First-principles data

At the r2SCAN level, the (331) surface of Cd2Sb2O7 (Fd-3m) (remark: may be polar) shows an E_surf of 1.7 J/m².

At the r2SCAN+rVV10 level, Cs2GeTe4(101) (Pnma) shows an E_surf of 0.2 J/m².

According to r2SCAN, V4Al2CN(01-11) (P-3m1) has an E_surf of 2.4 J/m².

According to r2SCAN, the (111) surface of YB12 (Fm-3m) has an E_surf of 3.0 J/m².

According to r2SCAN, MnFeAl4(110) (P4/mmm) has an E_surf of 1.5 J/m².

According to RPBE, CoNi3Si8(221) (Pm-3m) (no spin) has an E_surf of 1.1 J/m².

At the r2SCAN level, Hf2Cu2In(110) (P4_2/mnm) shows an E_surf of 1.9 J/m².

According to r2SCAN, the (211) surface of L12 TiPt3 (Pm-3m) has an E_surf of 2.2 J/m².